Calculated properties

According to r²SCAN, PtLu [Pnma, #62] has a hyperbolic window width of 0.00 eV and a mean imaginary part of the interband dielectric function from 800 to 2500 nm of 34.

According to r²SCAN, NbAuS$_{2}$ [P$\bar{6}$m2, #187] has a bulk modulus B of 115 GPa.

At the r²SCAN level, Rh$_{4}$TaHf$_{5}$ [P4/mmm, #123] shows a real part of the relative permittivity at 633 nm of -5.3 and an imaginary permittivity ε″ at 633 nm of 13.

At the r²SCAN+rVV10 level, EuSrH$_{2}$I$_{2}$ [P4mm, #99] shows a magnitude of the Eu quadrupole coupling constant of 187 MHz, a max. NQR freq. (Eu) of 56.2 MHz, a V$_{zz}$(H) of -0.053 ×10²¹ V/m², an electric field gradient asymmetry η at the hydrogen nucleus of 0.55, a magnitude of the H quadrupole coupling constant of 0.0037 MHz and a max. NQR freq. (H) of 0.0032 MHz.

According to r²SCAN+U, Mn$_{2}$LiK$_{3}$Cl$_{9}$ [P$\bar{3}$m1, #164] has a minimum Mn–Cl interatomic distance of 2.40 Å, a minimum Li–Cl interatomic distance of 2.52 Å and a minimum K–Cl interatomic distance of 3.43 Å.

According to r²SCAN+rVV10 shifted to the HSE06 gap, C$_{7}$H$_{3}$NF$_{2}$ [P$\bar{1}$, #2] has a RI at 589 nm (almost normal to the bc plane) of 1.45, a refractive index at 589 nm at 19° to the c axis of 1.84 and a real part of the refractive index at 589 nm with the electric field 40° off the b axis of 2.10.

According to r²SCAN, Al$_{6}$YSr [Pmm2, #25] has a first-neighbor distance r(Al–Al) of 2.70 Å, a minimum Y–Al interatomic distance of 3.13 Å and a minimum Sr–Al interatomic distance of 3.21 Å.

At the r²SCAN+rVV10 level, P2Se [C2/m] shows an E$_{form}$ of 0.04 eV atom⁻¹.